Calculated properties

[r²SCAN (VASP)] Au in Fm-3m, substitutional Zr solute on the Au site at a coherent (111) twin boundary (remark: this method missed its lab check): change in the fault energy per 1% of sites (estimated for a dilute random solution) = 1.2 mJ/m²
[r²SCAN] Os in P6_3/mmc, substitutional Bi solute on the Os site at the (0001) deformation fault (I2) (remark: this method missed its lab check; the reference site may not be converged): change in the fault energy per 1% of sites (estimated for a dilute random solution) = -70.9 mJ/m²
[r²SCAN (VASP)] Ag in Fm-3m, substitutional Pt solute on the Ag site at a coherent (111) twin boundary (remark: this method missed its lab check): change in the fault energy per 1% of sites (estimated for a dilute random solution) = 0.5 mJ/m²